Simulation summary

| compound | symmetry | functional | remark | E_f [eV/atom] | lab value |
|---|---|---|---|---|---|
| ordered AlPSe2.5S0.5 | Cm, #8 | PBEsol+D3 | doubtful: it includes the strain energy of another functional's geometry | -0.4 | - |
| CuPO4 | I-4, #82 | LAK | doubtful: it includes the strain energy of another functional's geometry | -1.6 | - |
| HfTiTaSn | P4mm, #99 | SOGGA | - | -0.3 | - |
| Ga4As3Bi | P-43m, #215 | PBEsol+D3(BJ) | - | -0.1 | - |
| ScF3 | R-3c | DFT-PBEsol | - | -4.0 | ScF3 (Pm-3m): formation enthalpy = -1629.2 kJ/mol (298 K) |
| MgCu2SiS2TeSe | P1, #1 | PET-OMAD-S (machine-learned potential) | - | -0.5 | - |
| Rb2K3LiO2Te | Pmm2, #25 | SCAN+rVV10 | - | -1.3 | - |
| CuAl4 | R-3m | DFT-HSE06 | - | 0.0 | - |
| Mg3Y3PtSi2 | P-62m, #189 | DFT-PBEsol | - | -0.8 | - |
| B1 beryllium telluride | - | r2SCAN+rVV10 | - | 0.1 | - |
| SnGe7 | I-42m | DFT (LDA) | doubtful: it includes the strain energy of another functional's geometry | 0.2 | - |
| ZrTiSn2C4 | P3m1 | optB86b-vdW | doubtful: it includes the strain energy of another functional's geometry | 0.3 | - |
| FrNa2AsS4 | I-42m, #121 | DFT-PBEsol | - | -0.8 | - |
| Cs2ThBr5I | I4mm, #107 | DFT-HSE06 | - | -2.0 | - |
| Ta7In | Fm-3m, #225 | DFT-HSE06 | doubtful: it includes the strain energy of another functional's geometry | 0.1 | - |
| Sn2TeSe6 | P-31m, #162 | HSE06+D3(BJ) | - | -0.3 | - |
| Ag2Sb | Fm-3m, #225 | DFT-PBEsol | - | 0.1 | - |
| Na3SeO4F | P-43m, #215 | MS2 | doubtful: it includes the strain energy of another functional's geometry | -1.6 | - |
| Ge5Sb3 | Pm-3m, #221 | DFT-PBEsol | - | 0.2 | - |
| KRbLaSbSe4 | P2/m | r2SCAN+SOC | - | -1.4 | - |
| BaAuZn2Sn | I4mm, #107 | DFT-r2SCAN | - | -0.5 | - |
| ordered W0.5Mo0.5Pt | Pmm2, #25 | MACE-MPA-0 (machine-learned potential) | - | -0.3 | - |
| chalcopyrite MgSiP2 | I-42d | WC | - | -0.4 | - |
| ordered CsYMg0.5Cd0.5Se3 | Amm2, #38 | MS-B86bl | doubtful: it includes the strain energy of another functional's geometry | -1.5 | - |
| TlSiP | R3m | PET-OMAD-S (machine-learned potential) | - | 0.2 | - |
| Ir2AgAuSn8 | I4/mmm, #139 | optB88-vdW | - | -0.1 | - |
| MgSc2Zr | P4/mmm, #123 | DFT-HSE06 | doubtful: it includes the strain energy of another functional's geometry | -0.1 | - |
| SrBe2P2 | P-3m1, #164 | BEEF-vdW | - | -0.7 | - |
| InB3P2Sb2 | Cmm2 | DFT-HSE06 | doubtful: it includes the strain energy of another functional's geometry | 0.3 | - |
| potassium tricyanomethanide | P-1, #2 | PET-MAD-S 1.6 (machine-learned potential) | - | 0.0 | - |
| ordered Ta0.5Nb1.5CSe2 | Cm, #8 | rVV10 | - | -0.8 | - |
| Hf2NbAu | P4/mmm, #123 | DFT (LDA) | doubtful: it includes the strain energy of another functional's geometry | -0.3 | - |